Calculated properties

We ran PBEsol on the band of the O-C stretch of CH3 bonded to O (3 modes per cell) at the reacting site after the step N-H* + Hf(OMe)4 → N-Hf(OMe)3* + MeOH on β-Si3N4(0001) with 6.0 NH2/nm² and 6.0 NH/nm² (lateral cell size 1.5 nm²) (remark: the product may have lower forms) and found that its avg. bond length (stretching bonds) is 1.393 Å.

We ran r2SCAN+rVV10 on the band of the C-C stretch of CH bonded to two C and Hf (the higher in wavenumber of 2 such; 2 modes per cell) at the reacting site before the step O-H* + O-Hf(C5H5)(NMe2)2* → (O)2Hf(C5H5)(NMe2)* + HNMe2 (earlier: HfCp(NMe2)3 binds at O-H and loses NMe2 as HNMe2) on amorphous SiO2 with 4.1 OH per nm² (1.5 nm² cell) (remark: one small patch, and a learned potential made the glass) and found that its avg. bond length (stretching bonds) is 1.416 Å, its longitudinal interatomic force constant (Cartesian IFC) of the bond is 29.0 eV/Å² and its contribution of the assigned motion to the band is 72 %.

When the band of the Si-H stretch of SiH bonded to three Si (one mode per cell) at the reacting site after the step PH3(g) → PH2* + H* (at two neighbouring top atoms (bare Si and bare Si)) on otherwise H-terminated Si(111) (lateral cell size 1.2 nm²) is calculated with r2SCAN+rVV10 (remark: the product may have lower forms), the avg. bond length (stretching bonds) is 1.495 Å and the longitudinal interatomic force constant (Cartesian IFC) of the bond is 15.9 eV/Å².

We ran rev-vdW-DF2 on the band of the Al-O stretch of OH bonded to two Al (mixed with the motion of the slab's own bonds; one mode per cell) at the reacting site after the step O-H* + SiMe2(NMe2)2 → O-SiMe2(NMe2)* + HNMe2 on hydroxylated α-Al2O3(0001) (15.3 bridging OH/nm²) (lateral cell size 1.4 nm²) (remark: the product may have lower forms) and found that its avg. bond length (stretching bonds) is 1.823 Å.